Simulation summary

Q: What does r2SCAN+rVV10, for the best-conducting or the mean polarisation give for trigonal Y<sub>2</sub>SeI<sub>2</sub> (space group P-3m1, No. 164) (wavelength: 440, thickness: 10)?
A: The lowest plasmon energy for the most conductive or the average polarisation is 16.40 eV.

Q: What does r2SCAN+rVV10, for the best-conducting or the mean polarisation give for NaBe2As2 (space group Pnma)?
A: The lowest plasmon energy for the most conductive or the average polarisation is 2.56 eV.

Task: estimate the PBEsol, for the best-conducting or the mean polarisation result for SnNb2CCl2 (space group P-3m1) (wavelength: 633, thickness: 10).
Answer: lowest plasmon energy for the most conductive or the average polarisation 9.88 eV

Q: What does r2SCAN, for the best-conducting or the mean polarisation give for trigonal LiMgGa (space group P3m1, No. 156)?
A: The lowest plasmon energy for the most conductive or the average polarisation is 12.46 eV.

Q: What does r2SCAN, for the best-conducting or the mean polarisation give for orthorhombic NaBaNiGa (space group Cmcm, No. 63) (wavelength: 633, thickness: 10)?
A: The lowest plasmon energy for the most conductive or the average polarisation is 6.02 eV.

Q: What does r2SCAN+rVV10, for the best-conducting or the mean polarisation give for monoclinic YCCl (space group P2<sub>1</sub>/c, No. 14)?
A: The lowest plasmon energy for the most conductive or the average polarisation is 1.95 eV.

Task: estimate the r2SCAN, for the best-conducting or the mean polarisation result for monoclinic NaNb<sub>2</sub>S<sub>4</sub> (space group P2/m, No. 10) (wavelength: 633, thickness: 10).
Answer: lowest plasmon energy for the most conductive or the average polarisation 20.92 eV

Q: What does r2SCAN+rVV10, for the best-conducting or the mean polarisation give for LiAuSn (space group P63/mmc)?
A: The lowest plasmon energy for the most conductive or the average polarisation is 9.79 eV.

Task: estimate the r2SCAN+rVV10, for the best-conducting or the mean polarisation result for trigonal In<sub>2</sub>TiS<sub>2</sub> (space group P-3m1, No. 164).
Answer: lowest plasmon energy for the most conductive or the average polarisation 8.11 eV

Q: What does r2SCAN, for the best-conducting or the mean polarisation give for CuBe2 (space group Fd-3m)?
A: The lowest plasmon energy for the most conductive or the average polarisation is 19.23 eV.

Q: What does r2SCAN+rVV10, for the best-conducting or the mean polarisation give for trigonal HfBF (space group P-3m1, No. 164)?
A: The lowest plasmon energy for the most conductive or the average polarisation is 16.45 eV.

Task: estimate the r2SCAN, for the best-conducting or the mean polarisation result for C16 Zr2Ni (space group I4/mcm).
Answer: lowest plasmon energy for the most conductive or the average polarisation 16.88 eV

Task: estimate the r2SCAN, for the best-conducting or the mean polarisation result for trigonal Sb<sub>5</sub>Te<sub>4</sub> (space group P-3m1, No. 164) (remark: above a zero of ε1 at 0.97 eV that is too damped to count).
Answer: lowest plasmon energy for the most conductive or the average polarisation 16.74 eV

Task: estimate the r2SCAN, for the best-conducting or the mean polarisation result for tetragonal BaIr<sub>2</sub>P<sub>2</sub> (space group I4/mmm, No. 139).
Answer: lowest plasmon energy for the most conductive or the average polarisation 13.80 eV

Q: What does PBEsol, for the best-conducting or the mean polarisation give for cubic BaTl<sub>2</sub>Bi (space group Fm-3m, No. 225) (wavelength: 300, thickness: 10) (remark: above a zero of ε1 at 1.32 eV that is too damped to count)?
A: The lowest plasmon energy for the most conductive or the average polarisation is 10.21 eV.

Q: What does r2SCAN, for the best-conducting or the mean polarisation give for tetragonal Y<sub>3</sub>AsS<sub>2</sub> (space group I4/mmm, No. 139) (remark: above a zero of ε1 at 2.09 eV that is too damped to count)?
A: The lowest plasmon energy for the most conductive or the average polarisation is 17.53 eV.

Q: What does r2SCAN, for the best-conducting or the mean polarisation give for cubic Li<sub>2</sub>PdBi (space group F-43m, No. 216)?
A: The lowest plasmon energy for the most conductive or the average polarisation is 2.02 eV.

Q: What does PBE, for the best-conducting or the mean polarisation give for trigonal Y<sub>2</sub>NH<sub>2</sub> (space group P-3m1, No. 164) (wavelength: 633, thickness: 10)?
A: The lowest plasmon energy for the most conductive or the average polarisation is 13.12 eV and the photon energy at which the imaginary part of the interband dielectric function reaches 1 (highest-conductivity polarization or polarization average) is 0.89 eV.

Task: estimate the r2SCAN, for the best-conducting or the mean polarisation result for TlGaSe (space group P-3m1) (remark: above a zero of ε1 at 2.58 eV that is too damped to count).
Answer: lowest plasmon energy for the most conductive or the average polarisation 13.96 eV

Q: What does r2SCAN, for the best-conducting or the mean polarisation give for BaCd2Sn2 (space group I4/mmm) (wavelength: 508, thickness: 10)?
A: The lowest plasmon energy for the most conductive or the average polarisation is 9.96 eV.

Q: What does r2SCAN, for the best-conducting or the mean polarisation give for cubic MgAg<sub>6</sub>Sn (space group Fm-3m, No. 225)?
A: The lowest plasmon energy for the most conductive or the average polarisation is 8.71 eV.

Task: estimate the r2SCAN, for the best-conducting or the mean polarisation result for hexagonal Zr<sub>6</sub>RuTe<sub>2</sub> (space group P-62m, No. 189).
Answer: lowest plasmon energy for the most conductive or the average polarisation 17.97 eV

Task: estimate the r2SCAN, for the best-conducting or the mean polarisation result for KNaAu (space group Pnma).
Answer: lowest plasmon energy for the most conductive or the average polarisation 2.89 eV

Q: What does r2SCAN, for the best-conducting or the mean polarisation give for trigonal Li<sub>8</sub>Hg (space group P-31m, No. 162)?
A: The lowest plasmon energy for the most conductive or the average polarisation is 8.39 eV.